HSE06 gives Hf3MnIr2(1 1 0) surface (space group #123) (4.6 Å thick) a maximum site-projected spin moment of 3.974 μB.

PBEsol gives rock salt tin monoselenide (space group #225) a calculated E_gap (HOMO-LUMO) of 0.000 eV.

r2SCAN gives Mo-site In in molybdenum(VI) oxide-II (space group #11) (substituted fraction x = 1/8) a total spin magnetic moment of the cell of 3 μB and a maximum site-projected spin moment of 1.519 μB.

SG4 gives the (010) surface of Pd5Au2Zn2 (space group C2/m) (7.9 Å film) an E_vac − EF of 4.82 eV.

PBEsol predicts that Ca-site Na (4-fold site) in Ca3SnF2 (space group #63) (substituted fraction x = 1/12) has a substitutional energy of 1.37 eV.

r2SCAN gives CaHf2Ir2(1 0 0) surface (space group #139) (6.6 Å thick) a surface energy of 1.73 J m-2.

HSE06 predicts that the (110) surface of Hf2TiNi (space group P4/mmm) (11.0 Å film) has a calculated bandgap of 0.00 eV.

r2SCAN predicts that a thin film exposing the (001) face of LaPtGa2 (around 9 Å in thickness, indices relative to the ordered structure's axes, outermost Ga exchanged for Sn) has a density of states within about 0.2 eV of the Fermi energy of 0.713 states/eV per atom.

PBEsol gives the (101) surface of W2Mo (space group I4/mmm) (11.9 Å film) a density of states within about 0.2 eV of the Fermi energy of 0.767 states/eV per atom.

r2SCAN predicts that Te-site Be in beta-tellurium trioxide (substituted fraction x = 1/8) has a total spin magnetic moment of the cell of 4 μB and a maximum site-projected spin moment of 0.579 μB.

PBEsol predicts that Ta2RuNiSi2 (space group #160) has a mean atomic volume of 15.8 Å³/atom.

PBEsol gives Re-site Nb in SrReF6 (space group #148) (substituted fraction x = 1/4) a total spin magnetic moment of the cell of 9.926 μB and a maximum site-projected spin moment of 2.340 μB.